a-InGaZnO (In:Ga:Zn = 3:2:1), Ga atom (neighbours O at 1.84, 1.92, 2.00 and 2.02 Å; H at 1.75 Å; nearest metal In at 3.04 Å; 1.75 Å from the defect) at an O vacancy holding one H (charge +1; as H on metal; the missing O was bonded to 2 In and 1 Ga; nearest metals Ga at 1.8 Å, In at 2.2 Å, In at 2.3 Å, In at 3.6 Å and Ga at 3.7 Å) / LAK on r²SCAN geometries (remark: such values missed their lab check; a learned potential made the glass) / ⁷¹Ga quadrupolar coupling constant C_Q: -13.9 MHz / asymmetry ηQ of the quadrupole coupling tensor: 0.71